the gas-phase dissociation dmamp → (CH3)2NCH2C(CH3)2 + O, parent molecule: 1-dimethylamino-2-methyl-2-propoxyl radical | ωB97M-V//ωB97X-D3(BJ) (remark: not checked against measurements) | bond dissociation energy at 0 K: 3.96 eV
reaction 3 MoH2Cp2(g) + SiH3N(CH3)2(g) → Mo3Si(s) + 6 CpH(g) + CH3NCH2(g) + 2 H2(g) | r2SCAN+rVV10//rev-vdW-DF2 (remark: this method missed its lab check, putting depositions too far uphill) | electronic reaction energy: 1.14 eV | reaction free energy with each gas at 1 bar (200 °C): -2.60 eV | reaction free energy with each gas at 1 bar (300 °C): -3.38 eV | reaction free energy with each gas at 1 bar (400 °C): -4.13 eV
α-cristobalite SiO2(101) with 4.9 single silanols per nm², surface O atom (bonded to H, and to O of the adsorbate; accepting an H bond from O, donating an H bond to O; 0.1 Å above the adsorbate-free surface's top heavy atom) beside reacted atomic O (turned into HO2 (with OH from the slab, on Si)), coverage 0.61 per nm² | r2SCAN ΔSCF on r2SCAN+rVV10 geometries (remark: its lab check passed, but had no case like this; other products may be lower; less sure, as electrons probably drifted into a level that the hole pulls down) | core-level O 1s binding energy (from the vacuum level of the adsorbate-free surface, calibrated to one measured line): 539.68 eV | core-level O 1s binding-energy shift (relative to the substrate's own line): 1.71 eV | final-state (screening) part of the O 1s shift (relative to the substrate's own line): 0.08 eV
non-crystalline In–Ga–Zn oxide with [In]:[Ga]:[Zn] = 5:1:6, O atom (bonded to 3 In and 1 Zn; to 3 In without the defect; 2.60 Å from the defect) at interstitial H (charge -1; as H on metal; nearest metals In at 1.9 Å, In at 2.0 Å, In at 2.2 Å, Zn at 2.9 Å and In at 3.5 Å) | LAK on r2SCAN geometries (remark: such values missed their lab check; a learned potential made the glass; usually not the lowest form at this charge; includes a lasting rearrangement of the glass) | quadrupole coupling C_Q of ¹⁷O: 1.62 MHz
amorphous In-Zn-O with In:Zn = 1:5, O atom (bonded to 2 In and 2 Zn at 1.99 to 2.27 Å), pristine structure from quench run 2 | HSE06 on r2SCAN geometries (remark: such values missed their lab check; a learned potential made the glass) | quadrupole coupling C_Q of ¹⁷O: 2.45 MHz
the gas-phase dissociative electron attachment e⁻ + CoCl2(NMe3) → CoCl2⁻ + NMe3 | r2SCAN-D4//ωB97X-D3(BJ) (remark: not checked against measurements) | thermochemical threshold energy at 0 K: -1.20 eV
the reaction SiF4* → SiF3* + F* on Si-terminated tetragonal MoSi2(112) | rev-vdW-DF2 (remark: not checked against measurements) | reaction energy (each species adsorbed separately): -0.97 eV
BCl₂⁻ + Cl dissociation channel of electron attachment to an isolated BCl₃ molecule | CCSD(T)//ωB97X-D3(BJ) (remark: not checked against measurements) | thermochemical threshold energy at 0 K: 3.61 eV
amorphous Si3N4 with 4.3 NH2 and 4.3 NH per nm², MoO2Cl2 adsorbed on a full inhibitor layer of pinacolborane (bound by HBpin + H* → BC6H12O2* + H2; 1.7 per nm²), less one molecule per cell,, 1.16 nm² cell | transition-state theory on r2SCAN+rVV10 (remark: not checked against measurements; one patch of a glass that a learned potential made; the slab has a lower form; with estimated vibrations) | Arrhenius activation energy of molecular desorption (400 °C): 1.50 eV | log10 of the prefactor of molecular desorption in s⁻¹ (400 °C): 17.5 | log10 of the rate constant of molecular desorption in s⁻¹ (250 °C): 3.0 | log10 of the rate constant of molecular desorption in s⁻¹ (400 °C): 6.3 | log10 of the rate constant of molecular desorption in s⁻¹ (550 °C): 8.3
incorporated water (one molecule, as H2O or two hydroxyls) in InGaZnO₄ glass cooled at 270 K ps⁻¹, Fermi level at the conduction band minimum, against water vapour | HSE06 (relaxed in HSE06) (remark: a learned potential made the glass; not checked against measurements, and a related check on crystals missed; without dispersion) | standard deviation over sites beside voids of the formation energy (charge 0, as two hydroxyls): 0.25 eV | standard deviation over sites beside voids of the formation energy (charge 0, as a whole molecule): 0.25 eV
monoclinic gallium(III) oxide, O vacancy defect, O site, CN = 4 (Ga), d_avg = 2.01 Å, M = 0 μB (q = +2), 1 μB (q = +1), metastable at q = +1 | r2SCAN (remark: one charge is never the lowest (negative U)) | mass-weighted displacement ΔQ between the charge states (+2/+1): 2.49 amu^½ Å | largest displacement of an atom between the charge states (+2/+1): 0.14 Å
CH₂CH on Mo(111) | rev-vdW-DF2 | net Bader charge on the adsorbate: -0.87 e | work function change on adsorption (one adsorbate per 1.2 nm²): -0.08 eV | highest harmonic wavenumber of the adsorbate: 2941 cm-1
hydrogenated amorphous silicon carbide (a-SiC:H, 42 at.% H, Si₄₀C₄₄H₆₀ cell), reaction Si-CH3 + NH3 → Si-NH2 + CH4 of one molecule with one Si-CH3 bond, at one typical 1.89 Å bond of the attacked SiC4 unit, leaving-group C attached to 3 H and 1 Si, its other bonds at 111°, 111° and 112° to this one | r2SCAN on r2SCAN+rVV10 geometries (remark: not checked against measurements; the glass is a bond-switching model) | energy of the molecule beside the bond before it reacts (relative to the free gas and the empty glass): 0.69 eV
the gas-phase silylation WOCl4 + SiH2Cl2 → WO(SiHCl2)Cl3 + HCl | ωB97X-D3(BJ) | reaction entropy at 298 K and 1 bar: -8.6 J/(mol K) | zero-point contribution to the reaction enthalpy: -5.0 kJ/mol
otherwise adsorbate-free Si(001)-(2×1), reaction SiH2* → SiH* + H* (decomposition of an adsorbed fragment; the group's H moves to a surface Si atom that is bonded to its site) bridging neighbouring atoms of two dimers in one row (Si and Si), 2.36 nm² supercell | RPBE//r2SCAN+rVV10 (remark: not checked against measurements; the reference surface relaxed to a lower form) | reaction energy: -0.01 eV | reaction energy (to the product, at the best site found): -0.48 eV
cluster of 6 Al atoms on Ti(0001), lowest-energy isomer identified, without surface reaction | RPBE (remark: the same calculation in r2SCAN+rVV10 missed its lab check; a larger cell may hold a lower, longer shape; rests on an intact structure that is metastable against reacting with the surface; the slab's magnetism may be an artefact) | binding energy per atom against isolated adatoms (positive if bound): 0.30 eV | energy to detach one atom as an isolated adatom: 0.50 eV | energy per atom relative to the bulk metal: -0.40 eV | binding energy per atom against free atoms (positive if bound): 3.55 eV | energy to split into adsorbed clusters of 4 and 2 atoms: 0.77 eV | energy to split into adsorbed clusters of 3 and 3 atoms: 0.72 eV
dissociation of SiI₂N(C(CH₃)(NCH₃))(CH₃)* into Me-amd* and SiI₂* on the Si-terminated (011) surface of MnP-type RhSi (axes b < a < c), Me-amd: N,N'-dimethylacetamidinate | r2SCAN+rVV10//rev-vdW-DF2 (remark: the same calculation in rev-vdW-DF2 missed its lab check) | activation barrier from the adsorbed reactant: 0.69 eV
gas-phase abstraction Ir(MeCp)(cod) + OH → Ir(cyclo[CH2CH2CHCHCH2CHCHCH])(MeCp) + H2O, cod: 1,5-cyclooctadiene | ωB97X-D3(BJ) | C-H distance (reacting bond in the first reactant): 1.11 Å | C-H Mayer bond order (reacting bond in the first reactant): 0.93 | Hirshfeld charge on the Ir in the first reactant: 0.19 e | Hirshfeld charge on the C at the reaction site in the first reactant: -0.08 e
atomic Ti adsorbed on Si-terminated C54-TiSi2(111) precovered with 2.2 Ti(Cp) per nm², supercell area of 1.82 nm² | rev-vdW-DF2 (remark: this method missed its lab check on clean surfaces; the program warned about an electronic state) | formation energy (against Ti(s)): 0.11 eV
corundum (aluminum oxide), complex formed by O-site C and an O vacancy defect, most stable configuration of each charge state | DD-r2SCAN (remark: not checked against measurements) | relaxation volume (charge 0): 8.0 Å³ | slope of the formation energy with tensile biaxial strain in the (001) plane (charge 0): -134 meV/% | slope of the formation energy with tensile strain under uniaxial stress along [100] (charge 0, minimum over orientations): -146 meV/% | slope of the formation energy with tensile strain under uniaxial stress along [100] (charge 0, maximum over orientations): 30 meV/%
single Ir adatom on uncoated TiN(100) | rev-vdW-DF2 (remark: the same calculation in r2SCAN+rVV10 missed its lab check on metal adatoms) | adsorption energy from the free atom (negative if bound): -4.976 eV
Co at the symmetric tilt GB in hcp Ru with boundary plane (202̄1) and tilt axis [12̄10], substitutional (Ru replaced), solute loading 4.18 atoms per nm² | LDA (remark: the functionals differ on the solute's moment) | magnetic moment of the Co solute: 0.00 μB
clean Co(0001), surface Co atom (bonded to 9 Co, and to N of the adsorbate; 0.2 Å above the adsorbate-free surface's top heavy atom; one of 2 alike) beside intact adsorbed SiMe2(NMe2)2, θ = 1.19 nm⁻² | RPBE ΔSCF on r2SCAN+rVV10 geometries (remark: its lab check passed, but had no case like this; its calibration, in a metal, may not carry over; about the mean of a spin-split line) | core-level Co 2p3/2 binding energy (from the Fermi level, calibrated to one measured line): 778.12 eV
Σ3 (111)[1-10] symmetric tilt grain boundary in CsCl-type RhAl | PBEsol (remark: not checked against measurements) | work of separation: 3.37 J/m²